We ran DFT (r2SCAN) on Ag substituting for Ge at an undissociated screw dislocation in Ge in No. 227 (Burgers vector 1/2⟨110⟩, line along ⟨110⟩, core structure: glide set, reconstructed with a double period, one defect per 16.1 Å of line) and found that its d_NN(Ag) at the dislocation core, q = -1 is 2.49 Å, its q_Löwdin(Ag) at the dislocation core, defect charge q = -1 is 0.71 e, its core-centre distance of the minimum-energy site, charge -1 is 2.9 Å and its excess Voronoi volume of its most stable site in the clean dislocation core, for charge state -1 is 5.4 %.